Calculated properties

Task: estimate the PBEsol result for HfSiSe [#129] (under biaxial strain of +2% in the (100) plane).
Answer: calculated band gap 0.00 eV

Task: estimate the HSE06 result for PdSBr [#12].
Answer: calculated band gap 1.42 eV

Task: estimate the HSE06 result for Ti8FeCo3In4 [P1] (at 12 GPa).
Answer: calculated band gap 0.00 eV

Task: estimate the HSE06 result for Au2ScInS4 [P2221].
Answer: calculated band gap 2.03 eV

Q: What does HSE12s give for SiH3F [#14]?
A: The calculated band gap is 7.75 eV.

Q: What does LDA give for 2H-CuCrO2 (under biaxial strain of +0.75% in the (0001) plane)?
A: The calculated band gap is 0.87 eV.
As measured, unstrained CuCrO2 (R-3m) has a band gap of 3.2 eV.

Q: What does HSE03 give for Zn4GaAlO7 [#194]?
A: The calculated band gap is 2.66 eV.

Q: What does rev-vdW-DF2 give for GeSeTe [P3m1]?
A: The calculated band gap is 0.00 eV.

Task: estimate the M06-SX result for PtS [#216].
Answer: calculated band gap 0.00 eV
Measurements on PtS (P42/mmc) find a band gap of 0.64 eV (thermal gap).

Task: estimate the HSE06 result for Ge3Si2C [#156] (+1.5% uniaxial strain parallel to [0001]).
Answer: calculated band gap 0.00 eV

Task: estimate the r²SCAN result for RuPd2NiSi4 [#6] (-1% uniaxial strain parallel to [010]).
Answer: calculated band gap 0.00 eV

Task: estimate the HSE06 result for Au2Pb [Fd-3m] (-1% biaxial strain in the (001) plane).
Answer: calculated band gap 0.00 eV
Measurements on unstrained Au2Pb (Fd-3m) find a band gap of 0 eV (a metal, no gap).

Q: What does HSE06 give for PbCd2SnSe4 [Pmm2]?
A: The calculated band gap is 0.35 eV.

Q: What does mBJ give for ordered In0.5Al0.5BN2 [#156]?
A: The calculated band gap is 1.52 eV.

Task: estimate the PBEsol+SOC result for Cr2Pd3Pt5 [#6] (ferromagnetic configuration).
Answer: calculated band gap 0.00 eV

Q: What does HISS give for CoGe2 [#64]?
A: The calculated band gap is 0.00 eV.
Measurements on CoGe2 (phase not stated) find a band gap of 0 eV (metallic, no gap).